Simulation summary

We ran PBE0-D3(BJ)//ωB97X-D3(BJ) on the gas-phase dissociative electron attachment e⁻ + MoO2(NMe2)2 → MoO2(NMe2) + NMe2⁻ (remark: not checked against measurements) and found that its thermochemical threshold E_th(0 K) is 2.89 eV.
We ran r2SCAN+rVV10 on the reaction B-N + H2O → B-OH + H-N of one molecule with one B-N bond in amorphous SiBCN containing 8 atomic percent hydrogen (modeled as Si28B24N54C8H10) (at one 1.45 Å bond picked for a low transition state, with the attacked B bonded to 3 N, and the leaving N to 1 H and 2 B at angles of 104° and 118° to the bond, at the transition state) (remark: the glass is a bond-switching model; the attacked bond doesn't fully break) and found that its magnitude of the imaginary frequency with all other glass atoms fixed is 1350 cm⁻¹, its B···N separation of the attacked centre and the leaving atom is 1.55 Å, its separation between the B under attack and the incoming molecule's O is 1.63 Å, its distance of the transferred hydrogen atom from the molecule's oxygen atom is 1.19 Å and its N···H distance (leaving atom to transferred atom) is 1.39 Å.
When the H_i–Y_Zr complex in ordered Hf0.5Zr0.5O2 in Pc, no. 7 (polar orthorhombic phase, Hf and Zr in alternate (001) planes, charge 0, C1 symmetry, atom: the defect's H, with 1 O, 1 Y and 1 Hf as neighbours) is calculated with r2SCAN, the largest principal self-force constant with all other atoms frozen is 44.7 eV/Å², the intermediate principal value of the onsite force-constant tensor Φ_ii (all other atoms clamped) is 3.19 eV/Å², the smallest eigenvalue of the on-site force-constant matrix with all other atoms held fixed is 2.34 eV/Å² and the ΔZPE (H − D, harmonic approximation) is 92 meV.
We ran PBE0-D3(BJ)/SMD//B3LYP-D4 on the aqueous cleavage of the Ge-Si bond of Ge(OH)2F-SiH3 (a cluster model of SiGe) by water (3 further explicit waters, in pure water, associative path) (remark: this method missed its lab check; the change with temperature is unreliable; ωB97M-V's barriers for Ge and SiGe are far above those from measured etch rates) and found that its log10 of the Eyring rate constant per bond (s⁻¹) in pure water at 80 °C is -14.2 and its log10 of the Eyring rate constant per bond (s⁻¹) in pure water at 160 °C is -10.8.
When a C atom (bonded to H and 2 C; one of 2 alike) of intact adsorbed MgCp2 on bare NiSi(010), in the setting Pnma, whose b is the shortest axis (coverage 0.89 per nm²) is calculated with PBEsol ΔSCF on r2SCAN+rVV10 geometries (remark: not checked against measurements; the thin slab distorts; the surface is metastable, as it has a lower form; partly dissociated, with a bond stretched by over 18%; at best metastable, as a reacted form is lower), the core-level C 1s binding-energy shift (relative to C bonded to H, 2 C and Mg in gaseous MgCp2, after adding the adsorbate-free surface's work function) is -0.93 eV.
We ran LAK on r2SCAN geometries on an O atom (neighbours In at 2.07 Å (which has 4 O), In at 2.11 Å (5 O), In at 2.26 Å (6 O); 2.43 Å from the defect) at interstitial H (charge 0; as H on metal; nearest metals Ga at 1.9 Å, In at 2.4 Å, In at 2.5 Å, In at 2.6 Å and Ga at 2.9 Å) in amorphous In-Ga-Zn oxide (In:Ga:Zn = 3:2:1) (remark: a learned potential made the glass; this form is never the stable one in HSE06) and found that its s-orbital spin population in the atom's PAW sphere is 0.003 electrons and its p component of the local spin magnetization in the PAW sphere is 0.062 electrons.
We ran PBEsol on HSE06 geometries on Cu_i in quartz (SiO2) in P3_221, no. 154 (charge 0, spin 1/2, about C2 symmetry, nucleus: Cu with 2 O at 2.15 to 2.16 Å and 1 Si at 2.33 Å, part of the defect and with the most spin) (remark: not checked against measurements; this charge is never the stable one; the sign means little, as η is near 1) and found that its ⁶³Cu quadrupole coupling constant C_Q is 12.0 MHz.
We ran r2SCAN on Pca2₁ Hf0.5Zr0.5O2 with 3.12% Ba on cation sites, compensated by vacancies on 1.56% of O sites ((111) film, -1% biaxial strain, Zr16Hf15BaO63 SQS cell, single domain, axis 1 = long axis, axis 3 ∥ P (fluorite reference)) (remark: not checked against measurements) and found that its 33 component of the piezoelectric stress tensor e is -1.54 C m⁻², its 31 component of the piezoelectric stress tensor e is -1.59 C m⁻², its 32 component of the piezoelectric stress tensor e is -1.83 C m⁻², its 15 component of the piezoelectric stress tensor e is -0.25 C m⁻² and its 24 component of the piezoelectric stress tensor e is 0.63 C m⁻².
When the surface reaction C5H4(C2H5)* + O* → cyclo[C(CHCH3)CHCHCHCH]* + OH* on the (0001) facet of Co is calculated with optB88-vdW//rev-vdW-DF2 (remark: the same calculation in rev-vdW-DF2 missed its lab check), the E_a relative to separately adsorbed reactants is 1.22 eV.
We ran LAK ΔSCF on r2SCAN geometries on an O atom (neighbours Ga at 1.89 Å (which has 4 O), Zn at 1.97 Å (5 O), Zn at 2.06 Å (4 O), In at 2.63 Å (6 O); 2.02 Å from the defect) at an O vacancy (charge +2; the missing O was bonded to 2 In and 2 Zn; nearest metals Zn at 2.0 Å, In at 2.4 Å, In at 2.4 Å, Zn at 3.0 Å and Ga at 3.4 Å) in amorphous 1:1:2 indium-gallium-zinc oxide (remark: not checked against measurements; a learned potential made the glass; includes a lasting rearrangement of the glass; without the cell's charged background, about 0.2 eV higher per unit of positive charge) and found that its ΔBE(O 1s) relative to the O mean in the defect-free film is 0.20 eV.
When the 180° wall between polar domains on the (11-20) plane of wurtzite Al0.917Sc0.042Y0.042N (armchair-type inversion domain boundary, one disorder realization with 240 sites) is calculated with HSE06 on r2SCAN+rVV10 geometries (remark: not checked against measurements), the domain wall energy is 242 mJ/m² and the mean domain-wall motion barrier (rigid planar wall, one step) is 276 mJ/m².
When the band of the antisymmetric Al-O stretch of O bonded to three Al and Hf (mixed with the skeletal bend at Al bonded to six O; one mode per cell) at the reacting site after the step HfCl4 → HfCl3* + Cl* on pristine (0001) facet of alpha-Al2O3 (A_cell = 1.4 nm²) is calculated with rev-vdW-DF2 (remark: such values missed their lab check in r2SCAN+rVV10; the product may have lower forms), the harmonic frequency ω is 777 cm⁻¹.
We ran LAK on r2SCAN geometries on an In atom (bonded to 6 O at 2.11 to 2.47 Å) in amorphous In-Zn oxide (In:Zn = 1:1) (defect-free, quenched sample 3) (remark: such values missed their lab check, which had only other elements; a learned potential made the glass) and found that its C_Q(¹¹⁵In) is 102 MHz.
We ran ωB97M-V/C-PCM//B3LYP-D4 with no outer waters on the aqueous equilibrium [Ce(H2O)9]⁴⁺ + C2H3O2⁻ ⇌ [Ce(C2H4O2)(OH)(H2O)7]³⁺ + H2O (ligand, in any protonation state: acetate) (remark: the same calculation in ωB97M-V/SMD missed its lab check) and found that its log10 of the complex formation constant at 25 °C is 29.9.
We ran a mean-field microkinetic model on optB88-vdW//rev-vdW-DF2 (worse than guessing on published processes) on thermal ALD of Ru on Ru(0001) from Ru(acac)3, then O2, then CH3OH (doses: 10 Pa for 2 s then 100 Pa for 10 s then 100 Pa for 10 s, with 5 s purges, acac: acetylacetonate) (remark: this model missed its lab check; the model has no sink for the precursor's carbon, so any that stays limits growth) and found that its lower limit of the ALD temperature window (scanned from 50 to 400 °C) is 150 °C.
We ran RPBE//rev-vdW-DF2 on the reaction CH3N* → CH2N* + H* on Si-terminated HfSi(210) (axes b < c < a) (remark: not checked against measurements) and found that its reaction energy with each species adsorbed separately is 0.74 eV.
We ran r2SCAN+rVV10 on one H2O molecule in amorphous AlN network (lowest-energy interstitial site of one cell, centre 1.77 Å from the nearest pristine host atom, shortest contact with the host H···N 1.47 Å, static configuration) (remark: a learned potential made the glass; bonds of the glass change; for the intact gas, which may also react with the glass) and found that its Bader charge q_mol of the molecule is -0.27 e, its longest intramolecular bond length is 1.052 Å, its largest shift in position of a host atom is 0.79 Å and its glass strain energy is 1.77 eV.
We ran HSE06 on r2SCAN geometries on a Zn atom (bonded to 4 O; 3.68 Å from the defect) at interstitial H (charge +1; as a hydroxyl; nearest metals Ga at 2.4 Å, In at 2.5 Å, In at 2.7 Å, In at 2.9 Å and In at 3.0 Å) in amorphous form of InGaZnO4 (remark: such values missed their lab check; a learned potential made the glass) and found that its ⁶⁷Zn quadrupolar coupling constant C_Q is 34.8 MHz.
We ran r2SCAN on a Zn atom (bonded to 4 O; 3.95 Å from the defect) at an O vacancy holding one H (charge -1; as H on metal; the missing O was bonded to 1 Ga and 3 Zn; nearest metals Zn at 1.5 Å, Zn at 1.6 Å, Zn at 1.8 Å, Zn at 2.0 Å and Zn at 3.3 Å) in amorphous ternary oxide containing gallium and zinc in a mole ratio of 1 to 2 (remark: not checked against measurements; a learned potential made the glass; metals trap two of the electrons, and in HSE06 such forms are almost never as stable as charge +1; without the cell's charged background, about 0.2 eV higher per unit of positive charge; with the core hole its sign may differ) and found that its initial-state chemical shift of the Zn 1s binding energy from its mean in the defect-free film is -0.01 eV and its Zn 1s binding energy shift without final-state effects, relative to the same atom in the absence of the defect is 0.16 eV.
When Va_Cu in CuAl intermetallic in C2/m, no. 12 (Cu site, Wyckoff position 4i, nearest neighbor Al at 2.49 Å, β = 125°) is calculated with RPBE + defect scattering theory (remark: not checked against measurements), the orientationally averaged specific residual resistivity (dilute limit) is 2.59 μΩ cm per at.%.
We ran ωB97M(2)//PBE0-D3(BJ) on the gas-phase reaction PbI2 → PbI + I (remark: spin-orbit coupling is treated only roughly) and found that its bond dissociation enthalpy at 298 K is 216.1 kJ/mol.
We ran transition-state theory on r2SCAN+rVV10 on the reaction [C2H5O]* + Ru(PhEt)(Et-chd) → [C2H5O]Ru(PhEt)* + Et-chd (Ru(PhEt)(Et-chd) = (1-ethyl-1,4-cyclohexadiene)(ethylbenzene)ruthenium) at a full inhibitor layer of ethanol (bound by EtOH → C2H5O* + ½ H2; 6.7 per nm²) on clean TiN(100) surface (surface cell area 1.78 nm², p = 10 Pa) (remark: not checked against measurements; from a constrained structure, not a true saddle; with estimated vibrations) and found that its log10 γ (γ = reaction probability per collision) at 250 °C is -56.5.
We ran r2SCAN+rVV10 with HSE06 band edges on Cl_i in rhombohedral MoS2 (remark: a lower state may be missing) and found that its ZPL position for electron capture by a center of charge 0 is 0.85 eV and its Franck-Condon shift d_FC for capture of an electron by a center of charge 0 is 0.82 eV.
When the Ru-F pair (Ru on Al's site and F off-centre on a vacant Al site) in Al in Fm-3m (108-site supercell) is calculated with RPBE on rescaled r2SCAN geometries (remark: the same calculation in r2SCAN missed its lab check on indium's pairs in Cu and Ag; takes r2SCAN's k-mesh correction, which is too large for this functional; may include binding to the vacancy beside F; may not be converged with the k-mesh), the binding energy of the lowest-energy configuration found (positive = attractive) is 0.186 eV.